Calculations on orthorhombic MgBO2F [Pbca, no. 61] with G0W0@r2SCAN, before the exciton yield a computed G0W0 band gap without excitonic effects of 10.78 eV. Calculations on monoclinic CsMgCl3·6H2O [C2/c, no. 15] with G0W0@r2SCAN, before the exciton yield a computed G0W0 band gap without excitonic effects of 8.54 eV. With G0W0@r2SCAN, before the exciton, we obtain for Rb4NaGeO3(NH)(NH2) [C2/c] a computed G0W0 band gap without excitonic effects of 4.61 eV. Calculations on tetragonal ScNbO4 [I41md, no. 109] with G0W0@r2SCAN, before the exciton yield a computed G0W0 band gap without excitonic effects of 4.37 eV.